Simulation summary

[r2SCAN+rVV10] vitreous Ta2O5, reaction Ta-O + H2O → Ta-OH + H-O of one molecule with one Ta-O bond, at one 1.85 Å bond picked for a low transition state, with the attacked Ta bonded to 5 O, and the leaving O to 2 Ta at an angle of 134° to the bond, before the molecule comes (remark: a learned potential made the glass): net Bader charge of the tantalum atom under attack = 2.92 e, leaving O Bader charge = -1.15 e